Computed values

* Ir (space group R-3m), (0001) surface, 13.3 Å film: vdW-DF-C09 work function 5.56 eV [expt.: Ir (phase not stated): work function 5.4 eV (value at 0 K, vacuum thermionic emission)]
* Ti2PdSi2 (space group P4/mbm), (100) surface, 9.3 Å film: optB86b-vdW work function 3.92 eV
* ScIrGa (space group Pnma), (100) surface plane, 9.5 Å thick: DFT-LDA work function 3.04 eV
* MoPt3 (space group Pmmm), (110) surface plane, 4.5 Å thick: r2SCAN+SOC work function 5.35 eV
* Ti2GaC MAX phase (space group P63/mmc), (11-20) surface, 6.1 Å film: r2SCAN+SOC work function 3.14 eV
* FePt3Cu2 (space group Cmmm), (010) surface plane, 11.7 Å thick: r2SCAN meta-GGA work function 5.05 eV
* NbPt2Pd6 (space group C2/m), (100) surface, 11.1 Å film: HSE06 hybrid DFT work function 4.74 eV
* Ba2Ag, film, in (100) orientation,, ~12 Å thick, outermost Ag replaced by Zn: GGA-PBEsol work function 2.76 eV
* NiTi (space group Pnma), (010) surface plane, 4.1 Å thick: r2SCAN+rVV10 work function 4.39 eV
* Ti2V2C3N (space group R-3m), (11-20) surface, 4.4 Å film: r2SCAN meta-GGA work function 4.03 eV
* TiCo4Ge6, (100) film, about 9 Å thick (on the ordered crystal's own axes): r2SCAN meta-GGA (remark: doubtful) work function 4.51 eV
* TiCuAl2 (space group R-3m), (11-20) surface, 7.1 Å film: HISS work function 3.92 eV